Task: estimate the r2SCAN+rVV10 result for MeSH adsorbed on bare Rh(111) (coverage 1.01 per nm², intact) (remark: at best metastable, as a reacted form is lower in r2SCAN+rVV10).
Answer: shortest adsorbate–surface S–Rh distance 2.24 Å, largest change in sulfur-hydrogen bond length on adsorption 0.018 Å, largest change in sulfur-carbon bond length on adsorption 0.007 Å and largest change in carbon-hydrogen bond length on adsorption 0.003 Å